Computed values

4H-SiC, C-site Cl (ClC), C_h site, net magnetic moment 0 μB at q = +3 and 1 μB at q = +2, not the lowest-energy form but a metastable one at q = +3 by DD-r2SCAN → mass-weighted displacement ΔQ between the charge states (+3/+2) 1.43 amu^½ Å, largest displacement of an atom between the charge states (+3/+2) 0.25 Å
β-Ga2O3, missing Ga atom (VGa), Ga site, CN = 4 (O), d_avg = 1.84 Å, M = 1 μB (q = 0), 2 μB (q = -1), metastable at q = 0 by r2SCAN (remark: one charge is never the lowest (negative U); may be a broken-symmetry spin state) → mass-weighted displacement ΔQ between the charge states (0/-1) 2.29 amu^½ Å, largest displacement of an atom between the charge states (0/-1) 0.19 Å
sapphire (Al2O3), O-site P (PO), spin-polarized, total moment 1 μB at charge state 0 and 0 μB at charge state -1 by HISS → mass-weighted displacement ΔQ between the charge states (0/-1) 1.27 amu^½ Å, largest displacement of an atom between the charge states (0/-1) 0.12 Å
α-quartz SiO2 in P3221, As on Si's site next to a vacancy of O, net spin 1 μB at charge +2 and 0 μB at charge +1, in a metastable form at charge +2 by HSE06 → mass-weighted displacement ΔQ between the charge states (+2/+1) 3.11 amu^½ Å, largest displacement of an atom between the charge states (+2/+1) 0.31 Å
monoclinic HfO2 in P21/c, Y on Hf's site, net spin 2 μB at charge +1 and 1 μB at charge 0 by HSE06 (remark: the same atoms are lower as another defect) → mass-weighted displacement ΔQ between the charge states (+1/0) 4.17 amu^½ Å, largest displacement of an atom between the charge states (+1/0) 0.33 Å
Si, substitutional Ni (NiSi), spin-polarized, total moment 0 μB at charge state 0 and 1 μB at charge state -1 by HISS (remark: the spin is unsure) → mass-weighted displacement ΔQ between the charge states (0/-1) 3.03 amu^½ Å, largest displacement of an atom between the charge states (0/-1) 0.19 Å
zinc-blende Si0.5Ge0.5, Si-site Ni (NiSi), atomically ordered alloy, net magnetization 1 μB/cell (q = +1), 2 μB/cell (q = 0) by HISS (remark: the same atoms are lower as another defect; the spin is unsure) → mass-weighted displacement ΔQ between the charge states (+1/0) 2.69 amu^½ Å, largest displacement of an atom between the charge states (+1/0) 0.19 Å
Ge, H-C pair (H_{i}–C_{Ge}), M_tot = 1 μ_B at q = 0, M_tot = 0 μ_B at q = -1, metastable state at q = -1 by r2SCAN → mass-weighted displacement ΔQ between the charge states (0/-1) 3.24 amu^½ Å, largest displacement of an atom between the charge states (0/-1) 0.27 Å
GaN, Ga-site Li (LiGa), spin-polarized, total moment 2 μB at charge state 0 and 1 μB at charge state -1 by DD-r2SCAN → mass-weighted displacement ΔQ between the charge states (0/-1) 1.81 amu^½ Å, largest displacement of an atom between the charge states (0/-1) 0.17 Å
monoclinic InGaZnO4 in P2/m, Ga-site Fe (FeGa), no cation disorder, net spin moment per supercell 4 μB in charge state +1 and 5 μB in charge state 0 by HSE06 → mass-weighted displacement ΔQ between the charge states (+1/0) 1.89 amu^½ Å, largest displacement of an atom between the charge states (+1/0) 0.19 Å
monoclinic ZrO2 in P21/c, Ru on Zr's site, net spin 2 μB at charge 0 and 1 μB at charge -1 by HISS → mass-weighted displacement ΔQ between the charge states (0/-1) 1.42 amu^½ Å, largest displacement of an atom between the charge states (0/-1) 0.14 Å